At the PBEsol level, the band of the Al-C stretch of CH3 bonded to Al (mixed with the antisymmetric Al-O stretch of O bonded to two Al and C; one mode per cell) at the reacting site after the step O-SiMe3* + [AlMe2(OiPr)]2 → O-Al2Me3(OiPr)2* + SiMe4 (earlier: SiMe3(NMe2) binds at O-H and loses NMe2 as HNMe2) on α-cristobalite SiO2(101) with 4.9 single silanols per nm² (1.6 nm² cell) (remark: not checked against measurements; the product may have lower forms; less sure, as it couples to atoms that were held; rough, from few k-points) shows an infrared intensity (per cell, summed over both in-plane directions) of 160 km/mol.